Computed values

SiO2/Si(001) interface, Si atom (bonded to 1 O at 1.69 Å and 3 Si at 2.35 to 2.36 Å; 1.8 Å from the defect's centre; 0.7 Å into the Si from the interface) at a regular Si-Si bond with added H (charge -1; 0.3 Å into the amorphous SiO2 from the interface) in a stack by DFT-HSE06 (remark: one small model of the interface; the passivant doesn't stay bonded at the defect) → intrinsic-atomic-orbital (IAO) charge of Si (ground state) 0.47 e
SiO2 on 4H-SiC(1-100), Si atom (bonded to 2 O at 1.57 to 1.59 Å and 1 C at 1.78 Å; 2.0 Å from the defect's centre; 1.1 Å into the amorphous SiO2 from the interface) at an O vacancy (charge +2; 2.6 Å into the amorphous SiO2 from the interface) in a stack by DFT-HSE06 (remark: one small model of the interface) → intrinsic-atomic-orbital (IAO) charge of Si (ground state) 1.63 e
a-Al2O3/a-SiO2 stack, Si atom (bonded to 4 O at 1.59 to 1.64 Å; bonded to the added O; 1.8 Å into the amorphous SiO2 from the interface) at interstitial O (charge 0; 0.4 Å into the amorphous SiO2 from the interface) in a stack by DFT-HSE06 (remark: one small model of the interface; includes a wider rearrangement of the stack; atoms move off their sites; a lower structure may be missing) → intrinsic-atomic-orbital (IAO) charge of Si (ground state) 1.82 e
monoclinic-phase (001) HfO2 on top of a-SiO2, Si atom (bonded to 1 H at 1.50 Å and 3 O at 1.61 to 1.63 Å; bonded to the added H; 1.1 Å into the amorphous SiO2 from the interface) at interstitial H (charge -1; 0.5 Å into the amorphous SiO2 from the interface) in a stack by DFT-HSE06 (remark: one small model of the interface) → intrinsic-atomic-orbital (IAO) charge of Si (ground state) 1.62 e
Al2O3 on In0.5Ga0.5As(110), added Si atom (bonded to 3 As at 2.31 to 2.34 Å; 1.4 Å into the In0.5Ga0.5As from the interface) at a Ga dangling bond (backed by three As) with Si in place of the Ga (charge +2; 1.4 Å into the In0.5Ga0.5As from the interface) in a stack by DFT-HSE06 (remark: one small model of the interface; the alloy is an ordered stand-in) → intrinsic-atomic-orbital (IAO) charge of Si (ground state) 0.42 e
Si3N4 on the polar faces of Al0.25Ga0.75N, Si atom (bonded to 4 N at 1.71 to 1.81 Å; 1.8 Å from the defect's centre; 4.3 Å into the amorphous Si3N4 from the interface at the N face (000-1) of Al0.25Ga0.75N) at an N dangling bond (backed by two Si) (charge +1; 3.4 Å into the amorphous Si3N4 from the interface at the N face (000-1) of Al0.25Ga0.75N) in a stack by DFT-HSE06 (remark: one small model of the interface; the defect has rebonded away from its first site) → intrinsic-atomic-orbital (IAO) charge of Si (ground state) 1.44 e
slab of Al0.25Ga0.75N with SiO2-covered polar faces, added Si atom (bonded to 3 N at 1.89 to 1.95 Å; 0.5 Å into the Al0.25Ga0.75N from the interface at the metal face (0001) of Al0.25Ga0.75N) at a Ga dangling bond (backed by three N) with Si in place of the Ga (charge 0; 0.5 Å into the Al0.25Ga0.75N from the interface at the metal face (0001) of Al0.25Ga0.75N) in a stack by DFT-HSE06 (remark: one small model of the interface) → intrinsic-atomic-orbital (IAO) charge of Si (ground state) 0.71 e
Si4O5N2 on Si(001), Si atom (bonded to 3 O at 1.59 to 1.84 Å and 1 N at 1.67 Å; 2.8 Å from the defect's centre; 2.2 Å into the amorphous Si4O5N2 from the interface) at an O vacancy (charge +1; spin moment 1 μB; 4.7 Å into the amorphous Si4O5N2 from the interface) in a stack by DFT-HSE06 (remark: one small model of the interface; atoms move off their sites; a bond of the stack has broken) → intrinsic-atomic-orbital (IAO) charge of Si (ground state) 1.71 e
HfO2/SiO2/Si(001), Si atom (bonded to 4 Si at 2.34 to 2.38 Å; 2.7 Å from the defect's centre; 1.8 Å into the Si from the Si/SiO2 interface at the channel's upper face) at interstitial H (charge -1; 0.9 Å into the Si from the Si/SiO2 interface at the channel's upper face) in a stack by DFT-HSE06 (remark: one small model of the interface) → intrinsic-atomic-orbital (IAO) charge of Si (ground state) -0.17 e
HfO2 with an interfacial layer of SiO2 on Si0.75Ge0.25(001) strained to match silicon, Si atom (bonded to 3 Si at 2.35 to 2.41 Å; 2.2 Å from the defect's centre; 7.3 Å into the Si0.75Ge0.25 from the Si0.75Ge0.25/SiO2 interface at the channel's lower face) at a Si vacancy (charge -1; spin moment 1 μB; 7.3 Å into the Si0.75Ge0.25 from the Si0.75Ge0.25/SiO2 interface at the channel's upper face) in a stack by DFT-HSE06 (remark: one small model of the interface; the alloy is an ordered stand-in) → intrinsic-atomic-orbital (IAO) charge of Si (ground state) -0.08 e